At the r2SCAN level, Mn5Si3B [P63/mcm] shows a spin-spiral stabilization energy relative to the most stable collinear configuration of 0.0 meV per magnetic atom, a spin-spiral rotation angle per unit length of 0 ° per nm, a deviation from collinearity of the nearest mutually rotated spins in the spin spiral of 0.00 degrees and a fraction of the spin-twist energy cost canceled by competing exchange interactions of 50 %.
At the HSE06 level, cubic PdGeF6 [No. 225] shows a net magnetic moment μ of 0.00 Bohr magnetons per atom.
At the r²SCAN+rVV10 level, tetragonal Zn [No. 139] shows a mass density of 7.52 g/cc, a cohesive energy (E_coh) of 1.65 eV per atom and a Fermi-level density of states of 0.238 per eV per atom. As measured, Zn (P63/mmc) has a density of 7130 kg/m³ (293 K) and a cohesive energy of 131 kJ/mol (heat of sublimation).
At the r2SCAN level, tetragonal BaSrHf2N4 [No. 99] shows a mass density of 7.66 g/cc, an energy above the convex hull of competing phases of 10 meV per atom and a cohesive energy (E_coh) of 6.05 eV per atom.
At the r2SCAN level, orthorhombic LaFe5P3(112) surface [No. 63] shows a work function of 4.38 eV.
At the r²SCAN+rVV10 level, hexagonal NiFeAl2S5 [No. 194] shows an E_form of -0.80 eV per atom.
According to r2SCAN, orthorhombic Mg3RuO5 [No. 47] has an E_form of -2.13 eV per atom.
At the r²SCAN+U level, hexagonal Cu3FeGa2Rh2O9 [No. 187] shows a theoretical minimum direct energy gap of 0.97 eV.